{"compound": "InAl₂Sb₃", "space_group": "#156", "system": "neutral In_Al defect (site 2 of 2), 24-atom cell, from the pure elements", "method": "PBE", "formation energy E_f [eV]": 0.10}
{"compound": "PtInAl", "space_group": "#216", "system": "neutral Al_Pt defect, 24-atom cell, from the pure elements", "method": "PBEsol", "formation energy E_f [eV]": 2.01}
{"compound": "AlB2-type YB2", "space_group": "P6/mmm", "system": "neutral O interstitial, 24-atom cell, Y-rich", "method": "PBEsol", "formation energy E_f [eV]": -2.28}
{"compound": "dipalladium silicide", "space_group": "#139", "system": "neutral Siᵢ defect, under +1.5% of biaxial strain in the (001) plane, 24-atom cell, Si-rich", "method": "LAK", "remark": "doubtful: it includes the strain energy of another functional's geometry", "formation energy E_f [eV]": 2.37}
{"compound": "PbCd₂Zn₃Se₆", "space_group": "#8", "system": "neutral Va_Cd defect (site 1 of 2), 36-atom cell, from the pure elements", "method": "MACE-MPA-0+D3(BJ) (machine-learned potential)", "formation energy E_f [eV]": 1.87}
{"compound": "Li₂AgIn₂", "space_group": "#160", "system": "neutral Li_In defect (next to 4 Ag, 3 In and 7 Li), 35-atom cell, from the pure elements", "method": "r2SCAN", "formation energy E_f [eV]": -0.21}
{"compound": "Ir5CoAl6", "space_group": "Cmmm", "system": "neutral Al-on-Ir antisite (site 3 of 3), 36-atom cell, from the pure elements", "method": "PET-OMat-S (machine-learned potential)", "formation energy E_f [eV]": 2.46}
{"compound": "Ge₂SiN₄", "space_group": "#122", "system": "neutral Va_N defect, 28-atom cell, from the pure elements", "method": "LDA", "remark": "doubtful: it includes the strain energy of another functional's geometry", "formation energy E_f [eV]": 3.94}